Calculated properties

bare β-Ga$_{2}$O$_{3}$(010), ordered monolayer of the amine C4H11N (R-NH2 → RNH2*, R = butyl), 2.91 molecules/nm², 2 per cell by r2SCAN+rVV10 on rev-vdW-DF2 geometries (remark: not checked against measurements; the uncoated surface has a lower, rebuilt form; includes a rearrangement of the surface) => reaction energy per molecule (from the uncoated surface and the gas, negative if favourable) -2.16 eV
amorphous Hf2Si2O5N2, reaction Si-N + HCl → Si-Cl + H-N of one molecule with one Si-N bond, at one 1.78 Å bond picked for a low product and as typical, with the attacked Si bonded to 3 O and 1 N, and the leaving N to 3 Si at angles of 116° and 120° to the bond by PBE0-D3(BJ) on r2SCAN+rVV10 geometries (remark: a learned potential made the glass) => calculated gap of the cell at Γ (before the molecule comes) 4.96 eV